{"compound": "orthorhombic NaPb₂BiTeSe₃", "space_group": "Pmmm", "method": "r²SCAN+rVV10", "bulk modulus B [GPa]": 52}